optB88-vdW//r2SCAN+rVV10 gives the reaction [C2H6N]* + MoCl5 → Cl* + [C2H6N]MoCl4 at a full inhibitor layer of (dimethylamino)trimethylsilane (bound by SiMe3(NMe2) + F* → C2H6N* + SiC3H9F; 2.5 per nm²) on amorphous HfO2 with 6.7 F per nm² (1.19 nm² cell) (remark: not checked against measurements; in the adsorbed product the ligand only bridges to the surface; one patch of a glass that a learned potential made; other bonds change too; the slab has a lower form) a reaction energy with the products still adsorbed, referenced to the separated reactants of -1.74 eV.